Computed values

## monoclinic C11H21NO7 (space group P2_1, no. 4)
r²SCAN+rVV10 results
average atomic basin volume of carbon from Bader analysis: 7.1 Å^3
average atomic basin volume of hydrogen from Bader analysis: 5.2 Å^3
average atomic basin volume of oxygen from Bader analysis: 16.9 Å^3
average atomic basin volume of nitrogen from Bader analysis: 12.1 Å^3

## Ba6PdPtAu (space group P-31c)
DFT (r2SCAN) results
number of interstitial electrons per formula unit: 0.07

## KCN (space group Pmmn)
hybrid DFT (HSE06) results
computed bandgap energy: 6.89 eV

## tetragonal CuTaF6 (space group I4/m, no. 87)
DFT (r2SCAN) results
formation enthalpy: -2.90 eV/atom

## monoclinic NbMo4 (space group C2/m, no. 12)
DFT (r2SCAN) results
C46: -32.2 GPa

## monoclinic C12H8F2N2 (space group P2_1/c, no. 14)
r²SCAN+rVV10 results
C46: 2.9 GPa

## ZrNi2In5 (space group I4/mmm)
DFT (r2SCAN) results
nearest-neighbour bond length d(Ni–In): 2.62 Å
nearest-neighbour bond length d(Zr–In): 3.07 Å

## triclinic LiNpO2(PO4) (space group P-1, no. 2)
r²SCAN+U results
net spin moment: 0.11 μB per atom

## tetragonal Ni4Ga3Al (space group P4/mmm, no. 123)
DFT (r2SCAN) results
unscreened plasma frequency: 7.03 eV
RMS Fermi velocity: 7.49 ×10⁵ m/s
product of electrical resistivity ρ and carrier mean free path λ: 7.57 ×10⁻¹⁶ Ω m²
minimum plasma frequency: 6.76 eV
largest intraband plasma frequency: 7.17 eV
resistivity–mean free path product along the best axis: 7.31 ×10⁻¹⁶ Ω m²

## orthorhombic SrAg (space group Pnma, no. 62)
DFT (r2SCAN) results
ρ × λ (worst axis): 30.3 ×10⁻¹⁶ Ω m²

## monoclinic Na2NpTiS4 (space group P2/m, no. 10)
DFT (r2SCAN) results
average atomic basin volume of sodium from Bader analysis: 9.1 Å^3
average atomic basin volume of neptunium from Bader analysis: 19.2 Å^3
average atomic basin volume of titanium from Bader analysis: 11.1 Å^3
average atomic basin volume of sulfur from Bader analysis: 30.0 Å^3

## Fe2HfSb (space group P63/mmc)
DFT (r2SCAN) results
formation enthalpy: -0.12 eV/atom